Simulation summary

Calculations on ordered InP0.5Sb0.5 in P-4m2 with MACE-MPA-0 (machine-learned potential) yield a formation energy of 0.15 eV per atom.

Calculations on NbAs6O12 in R-3 with SevenNet-l3i5 (machine-learned potential) yield a volume of 17.2 Å³ per atom.

Calculations on Nb3Ta2Mo2 in R-3m with DFT-r2SCAN yield a calculated band gap of 0.00 eV.

Calculations on ordered In0.625Ga0.25Al0.125N in P3m1 (+1.12% shear strain between [1-100] and [11-20]) with PET-OMAD-S+D3(BJ) (machine-learned potential) yield an energy relative to the unstrained cell of 0.336 meV/atom and a shear stress of 0.694 GPa.